gas-phase EI fragmentation BH(OH) + e⁻ → [B(OH)]⁺ + H + 2e⁻ / r²SCAN-D4//ωB97X-D3(BJ) (remark: not checked against measurements) / thermochemical threshold Eth(0 K) 11.98 eV
gas-phase ion-pair formation e⁻ + GaMe(OiPr) → GaMe⁺ + OiPr⁻ + e⁻ / ωB97M-V//ωB97X-D3(BJ) (remark: not checked against measurements) / thermochemical threshold Eth(0 K) 8.36 eV
gas-phase ion-pair formation e⁻ + SH(OiPr) → S(OiPr)⁺ + H⁻ + e⁻ / CCSD(T)//ωB97X-D3(BJ) (remark: not checked against measurements) / thermochemical threshold Eth(0 K) 10.99 eV
the gas-phase dissociative ionization e⁻ + PtO(OH)2 → Pt(OH)2 + O⁺ + 2 e⁻ / CCSD(T)//ωB97X-D3(BJ) (remark: not checked against measurements; a large triples correction; a ground state's spin is unsure) / thermochemical threshold Eth(0 K) 16.75 eV